Computed values

We ran GGA-PBE on GePSe3 (P21/c) and found that its average of the 5 shortest interatomic distances from the Ge site is 2.913 Å.